[r2SCAN] Cu [Fm-3m], P-S pair (P on Cu's site and S on Cu's site), 108-site supercell (remark: this method missed its lab check on indium's pairs in Cu and Ag; the two sharing one site, which wasn't tried, may be lower): binding energy E_b in the most energetically favorable arrangement identified (positive values indicate attraction) = 0.140 eV